* CuTaO3 [R-3c]: r2SCAN, without spin-orbit coupling, over all directions mean electron effective mass 0.63 electron masses
* Sr4(CN2)N2 [Pnma]: r2SCAN, without spin-orbit coupling, over all directions mean electron effective mass 0.48 electron masses
* SrSc2O4 [Cmcm]: r2SCAN+rVV10 mean electron effective mass 0.78 electron masses
* CuHg2AlS4 [I-42m]: r2SCAN, without spin-orbit coupling, over all directions mean electron effective mass 0.13 electron masses
* ordered Cd0.5Zn0.5S [P-4m2], carriers: electrons: HSE06 with spin-orbit coupling where it matters, over all directions mean electron effective mass 0.19 electron masses
* Cs6Cr2O7 [P21/c], carriers: electrons: HSE06 with spin-orbit coupling where it matters, over all directions (remark: without spin-orbit coupling) mean electron effective mass 0.63 electron masses
* chalcopyrite CuBSe2 [I-42d]: r2SCAN, without spin-orbit coupling, over all directions mean electron effective mass 0.44 electron masses
* Ga2GeSe [I-42d]: r2SCAN, without spin-orbit coupling, over all directions mean electron effective mass 0.06 electron masses